Computed values

AgZnGaSe3 (Cm, monoclinic), hole transport by HSE06 + SOC → thermopower at 300 K for a doping level of 1e+18 cm⁻³ 573 μV/K, thermopower at 300 K for a doping level of 1e+19 cm⁻³ 375 μV/K, thermopower at 300 K for a doping level of 1e+20 cm⁻³ 178 μV/K, thermopower at 300 K for a doping level of 1e+21 cm⁻³ 31 μV/K
CuPO3 (R-3, rhombohedral), hole transport by HSE06 + SOC (remark: The holes are so heavy that they may hop rather than move in bands, which the calculation assumes) → thermopower at 300 K for a doping level of 1e+18 cm⁻³ 832 μV/K, thermopower at 300 K for a doping level of 1e+19 cm⁻³ 634 μV/K, thermopower at 300 K for a doping level of 1e+20 cm⁻³ 435 μV/K, thermopower at 300 K for a doping level of 1e+21 cm⁻³ 233 μV/K
irarsite (IrAsS) (P213, cubic), hole transport by r2SCAN + SOC → thermopower at 300 K for a doping level of 1e+18 cm⁻³ 587 μV/K, thermopower at 300 K for a doping level of 1e+19 cm⁻³ 390 μV/K, thermopower at 300 K for a doping level of 1e+20 cm⁻³ 203 μV/K, thermopower at 300 K for a doping level of 1e+21 cm⁻³ 85 μV/K
SrYAgTe2Se (Cmcm, orthorhombic), electron carriers by HSE06 + SOC → thermopower at 300 K for a doping level of 1e+18 cm⁻³ -422 μV/K, thermopower at 300 K for a doping level of 1e+19 cm⁻³ -230 μV/K, thermopower at 300 K for a doping level of 1e+20 cm⁻³ -82 μV/K, thermopower at 300 K for a doping level of 1e+21 cm⁻³ -26 μV/K
NaBaIrH6 (F-43m, cubic), hole transport by HSE06 + SOC (remark: The holes are so heavy that they may hop rather than move in bands, which the calculation assumes) → thermopower at 300 K for a doping level of 1e+18 cm⁻³ 810 μV/K, thermopower at 300 K for a doping level of 1e+19 cm⁻³ 612 μV/K, thermopower at 300 K for a doping level of 1e+20 cm⁻³ 414 μV/K, thermopower at 300 K for a doping level of 1e+21 cm⁻³ 215 μV/K
farringtonite Mg3(PO4)2 (P21/c), holes by r2SCAN + SOC (remark: The holes are so heavy that they may hop rather than move in bands, which the calculation assumes) → thermopower at 300 K for a doping level of 1e+18 cm⁻³ 780 μV/K, thermopower at 300 K for a doping level of 1e+19 cm⁻³ 582 μV/K, thermopower at 300 K for a doping level of 1e+20 cm⁻³ 384 μV/K, thermopower at 300 K for a doping level of 1e+21 cm⁻³ 188 μV/K
GaGeF5 (Immm), electrons by r2SCAN + SOC → thermopower at 300 K for a doping level of 1e+18 cm⁻³ -539 μV/K, thermopower at 300 K for a doping level of 1e+19 cm⁻³ -343 μV/K, thermopower at 300 K for a doping level of 1e+20 cm⁻³ -163 μV/K, thermopower at 300 K for a doping level of 1e+21 cm⁻³ -46 μV/K
InGa2Sb3 (Cc, monoclinic), electron carriers by HSE06 + SOC → thermopower at 300 K for a doping level of 1e+18 cm⁻³ -96 μV/K, thermopower at 300 K for a doping level of 1e+19 cm⁻³ -57 μV/K, thermopower at 300 K for a doping level of 1e+20 cm⁻³ -81 μV/K
hexagonal dysprosium oxide, hole transport by HSE06 → thermopower at 300 K for a doping level of 1e+18 cm⁻³ 512 μV/K, thermopower at 300 K for a doping level of 1e+19 cm⁻³ 318 μV/K, thermopower at 300 K for a doping level of 1e+20 cm⁻³ 155 μV/K, thermopower at 300 K for a doping level of 1e+21 cm⁻³ 94 μV/K
Ba2Ge5N8 (Pmn21), electrons by HSE06 + SOC → thermopower at 300 K for a doping level of 1e+18 cm⁻³ -336 μV/K, thermopower at 300 K for a doping level of 1e+19 cm⁻³ -154 μV/K, thermopower at 300 K for a doping level of 1e+20 cm⁻³ -43 μV/K
ZrSnTe4 (Cmc21, orthorhombic), hole transport by r2SCAN + SOC (remark: The undoped crystal's own electrons and holes change the coefficient by 10 μV/K or more up to 10¹⁹ per cm³ at 600 K and up to 10²⁰ at 900 K, and the second set's often at heavier doping and lower temperature too. Those values hang on the gap, and on giving electrons and holes the same relaxation time. r2SCAN usually makes a gap too narrow. HSE06 gives these bands a gap of 0.50 eV) → thermopower at 300 K for a doping level of 1e+18 cm⁻³ 372 μV/K, thermopower at 300 K for a doping level of 1e+19 cm⁻³ 192 μV/K, thermopower at 300 K for a doping level of 1e+20 cm⁻³ 64 μV/K, thermopower at 300 K for a doping level of 1e+21 cm⁻³ 24 μV/K
SrYAgSeS2 (Cmcm, orthorhombic), electron carriers by HSE06 + SOC → thermopower at 300 K for a doping level of 1e+18 cm⁻³ -477 μV/K, thermopower at 300 K for a doping level of 1e+19 cm⁻³ -282 μV/K, thermopower at 300 K for a doping level of 1e+20 cm⁻³ -113 μV/K, thermopower at 300 K for a doping level of 1e+21 cm⁻³ -31 μV/K
MgHgZn2Se4 (I-42m), holes by r2SCAN + SOC → thermopower at 300 K for a doping level of 1e+18 cm⁻³ 500 μV/K, thermopower at 300 K for a doping level of 1e+19 cm⁻³ 311 μV/K, thermopower at 300 K for a doping level of 1e+20 cm⁻³ 153 μV/K, thermopower at 300 K for a doping level of 1e+21 cm⁻³ 54 μV/K
La4N2Te2Se (C2/m, monoclinic), electron carriers by HSE06 + SOC → thermopower at 300 K for a doping level of 1e+18 cm⁻³ -563 μV/K, thermopower at 300 K for a doping level of 1e+19 cm⁻³ -366 μV/K, thermopower at 300 K for a doping level of 1e+20 cm⁻³ -175 μV/K, thermopower at 300 K for a doping level of 1e+21 cm⁻³ -31 μV/K
trigonal GST-147, electron carriers by HSE06 + SOC → thermopower at 300 K for a doping level of 1e+18 cm⁻³ -221 μV/K, thermopower at 300 K for a doping level of 1e+19 cm⁻³ -106 μV/K, thermopower at 300 K for a doping level of 1e+20 cm⁻³ -53 μV/K
hafnium oxide (Pbca, orthorhombic), hole transport by HSE06 + SOC → thermopower at 300 K for a doping level of 1e+18 cm⁻³ 695 μV/K, thermopower at 300 K for a doping level of 1e+19 cm⁻³ 497 μV/K, thermopower at 300 K for a doping level of 1e+20 cm⁻³ 299 μV/K, thermopower at 300 K for a doping level of 1e+21 cm⁻³ 104 μV/K